Simulation summary

PBE0-D3(BJ) run on gaseous WF5(OEt) finished: electric dipole moment = 5.03 D, HOMO energy level = -10.11 eV, calculated H-L gap = 6.55 eV, ZPVE = 217.5 kJ mol⁻¹, standard entropy S° at 298 K = 452 J/(mol K), harmonic wavenumber of the most intense infrared absorption = 686 cm⁻¹
ωB97X-D3(BJ) run on the transition state of the gas-phase ligand exchange SiF4 + Al(CH3)2Cl → SiClF3 + Al(CH3)2F, singlet path, step 2 of 2 finished: imaginary frequency magnitude = 82 cm⁻¹, sum of Hirshfeld atomic charges Σq over the fragment from reactant 1 = -0.20 e
rev-vdW-DF2 on r2SCAN+rVV10 geometries run on Ag adatom on free-standing bicrystalline graphene with a pentagon-heptagon tilt boundary, θ = 21.8° (remark: the same calculation in r2SCAN+rVV10 missed its lab check) finished: adsorption energy at the most stable site, relative to the isolated atom (positive = bound) = 0.28 eV, energy at the penetration transition state, referenced to the free atom = 7.16 eV, energy at the most stable site relative to an adatom on the pristine sheet = -0.11 eV, transition-state energy for passing through the sheet, relative to an adatom on the pristine sheet = 7.32 eV
HSE06 on r2SCAN geometries run on interstitial In atom in organosilicate glass (SiCOH) with one methyl per three Si atoms, in charge state +2, E_F = (E_VBM + E_CBM)/2, averaged over the most favourable site per cell (remark: not checked against measurements; the glass is a bond-switching model) finished: solution energy relative to an isolated In atom = 1.76 eV
r2SCAN-D4/SMD//B3LYP-D4 run on the aqueous cleavage of the Si-O bond of Si(OH)2-O in the ring Si(OH)2O(SiH2O)4 (a cluster model of SiO2) by HF, 3 further explicit waters, etchant at 1 mol/L, associative path (remark: this method missed its lab check; the change with temperature is unreliable) finished: common logarithm of the transition-state theory (TST) rate per bond per second in 1 molar etchant at 80 °C = 5.0
RPBE//rev-vdW-DF2 run on conversion of surface-bound Zn(C₂H₅) and WF₆ into surface-bound Zn(C₂H₅)F and WF₅ on W(110) (remark: this method puts whole depositions too far uphill; an adsorbed state has a lower form, perhaps behind a barrier; an adsorbate has partly split) finished: reaction energy with each species adsorbed separately = -1.40 eV
transition-state theory on ωB97M-V//r2SCAN+rVV10 run on amorphous Al2O3 with 7.2 OH per nm², carrying the product of Mo(cht)(CO)3 → Mo(cht)(CO)2* + CO, reaction Mo(cht)(CO)2* + H2 → Mo(cht)(CO)2(H2) (which leaves the surface), 1.11 nm² surface unit cell, gas-phase pressure of 10 Pa (remark: not checked against measurements; one patch of a glass that a learned potential made; the slab has a lower form) finished: log10(net TOF / s⁻¹) at 150 °C, without competing reactions = -6.8, log10(net TOF / s⁻¹) at 250 °C, without competing reactions = -4.2, log10(net TOF / s⁻¹) at 350 °C, without competing reactions = -2.8, log10(net TOF / s⁻¹) at 450 °C, without competing reactions = -1.9
ωB97X-D3(BJ) run on gaseous RhF(CO)3⁺, doublet, cation of: tricarbonylfluororhodium finished: lowest spin population on any one carbonyl ligand from Hirshfeld analysis = 0.00, highest Hirshfeld spin population on one carbonyl ligand = 0.01
PBEsol Born charges run on Ge(100)-(2×1), with one H on each dimer atom, cell's unreacted Ge-H bonds (7, held in place) around the step Ge-H* + SiMe3(NMe2) → Ge-SiMe3* + HNMe2, 1.3 nm² cell (remark: not checked against measurements; rough, from few k-points) finished: sum of the infrared intensities of their stretching vibrations before the step, for light polarized along the surface normal = 177 km/mol
CCSD(T)//ωB97X-D3(BJ) run on gas-phase dissociative electron attachment e⁻ + SiF2(OEt) → SiF(OEt) + F⁻ (remark: not checked against measurements) finished: thermochemical reaction threshold ΔE(0 K) = 1.15 eV
ωB97M(2)//PBE0-D3(BJ) run on gas-phase reaction Al(CH3CH(CH2)CH3)2(CH3) → AlH(CH3CH(CH2)CH3)(CH3) + CH3C(CH2)CH3 (remark: the same calculation in ωB97M-V missed its lab check) finished: ΔH_rxn at 298 K = 104.4 kJ mol⁻¹
r2SCAN with HSE06 band edges run on GeSi₃ in P4̄m2, #115, Zr_Si defect, ordered alloy, Wyckoff 2g, site coordination 2 Si + 2 Ge, d_avg = 2.38 Å (remark: this method missed its lab check) finished: sole stable charge state = 0.00 e
B3LYP-D4/C-PCM run on the third transition state in the aqueous oxidation of the In-N bond of In(OH)2(H2O)-NH2 (a cluster model of InN) by Br2, 3 further explicit waters, etchant at 1 mol/L, multistep oxidation; at this point: In-Br forms finished: In(central)–N(leaving) bond length = 2.355 Å, imaginary frequency magnitude = 59 cm⁻¹, length of the forming In–Br bond = 3.351 Å, ∠(incoming group···central atom–leaving group) = 69 deg
ωB97X-D3(BJ) run on gas-phase abstraction Ru(CH2CHCHCH2)(PhEt) + CH3 → Ru(cyclo[C(CHCH3)CHCHCHCHCH])(CH2CHCHCH2) + CH4, PhEt: ethylbenzene finished: Δ‡S at 298 K and 1 bar (doublet PES, referenced to separated reactants) = -139.1 J/(mol K), zero-point energy of the doublet transition state relative to the separated reactants = -3.5 kJ mol⁻¹
r2SCAN+rVV10 run on Si(100)-(2×1), with one H on each dimer atom, reaction Si-H* + TiBr4 → Si-TiBr3* + HBr, 1.18 nm² cell finished: d_TS(H–Br) of the bond formed in the reaction = 1.51 Å, d_TS(Ti–Si) of the bond formed in the reaction = 2.62 Å, Si–H separation at the saddle point for the bond that breaks = 2.18 Å, lower bound for the imaginary normal-mode frequency of the first-order saddle point = 50 cm⁻¹
ωB97M-V//ωB97X-D3(BJ) run on gas-phase ion-pair formation e⁻ + n-C3F7 → C3F6⁺ + F⁻ + e⁻, parent molecule: heptafluoropropyl radical (remark: not checked against measurements) finished: thermochemical reaction threshold ΔE(0 K) = 9.47 eV